{"compound": "silver", "space_group": "Fm-3m, No. 225", "system": "freestanding 0.24-nm-thick (111)-oriented thin film, 1-atomic-layer slab", "method": "r2SCAN", "density of states at the Fermi level [states/(eV atom)]": 0.248}
{"compound": "cobalt", "space_group": "P63/mmc, No. 194", "system": "freestanding NW (wire axis ∥ [2-1-10], D = 0.46 nm), periodic cell containing 4 atoms", "method": "RPBE on rescaled PBEsol geometries", "density of states at the Fermi level [states/(eV atom)]": 1.61}
{"compound": "CoSi", "space_group": "P213", "system": "free-standing 0.66 nm thick (100) film, 12 atomic layers, both faces Co/Si-terminated and cut 0.87 Å above the next Co/Si layer, with 5.2 N atoms/nm² adsorbed in an ordered layer on the top face", "method": "PBEsol on rescaled r²SCAN geometries", "remark": "functionals differ widely on its moments", "density of states at the Fermi level (per atom of the conductor) [states/(eV atom)]": 0.796}
{"compound": "tantalum nitride", "space_group": "P-6m2, No. 187", "system": "freestanding NW (wire axis ∥ [2-1-10], D = 0.92 nm), 18 atoms per unit cell, composition Ta9N9", "method": "RPBE on rescaled r²SCAN geometries", "remark": "functionals differ widely on its moments; another spin state competes", "density of states at the Fermi level [states/(eV atom)]": 0.334}
{"compound": "cobalt disilicide", "space_group": "Fm-3m, No. 225", "system": "freestanding 1.23-nm-thick (111)-oriented thin film, 12-atomic-layer slab, Si-terminated on both sides, unrelaxed spacing of 0.77 Å to the subsurface Co layer", "method": "PBEsol on rescaled r²SCAN geometries", "density of states at the Fermi level [states/(eV atom)]": 0.621}
{"compound": "RuAl", "space_group": "Pm-3m", "system": "free-standing 1.56 nm diameter [111] nanowire, 74 atoms per repeat, as Al37Ru37", "method": "PBEsol on rescaled r²SCAN geometries", "remark": "functionals differ widely on its moments", "density of states at the Fermi level [states/(eV atom)]": 1.00}
{"compound": "titanium monosilicide", "space_group": "Pnma, No. 62", "system": "freestanding 0.65-nm-thick (100)-oriented thin film, 8-atomic-layer slab, Ti-terminated on both sides, unrelaxed spacing of 0.86 Å to the subsurface Si layer", "method": "RPBE on rescaled r²SCAN geometries", "density of states at the Fermi level [states/(eV atom)]": 0.277}
{"compound": "NbP", "space_group": "I41md", "system": "free-standing 0.78 nm diameter [100] nanowire, 10 atoms per repeat, as Nb5P5", "method": "r2SCAN", "density of states at the Fermi level [states/(eV atom)]": 0.455}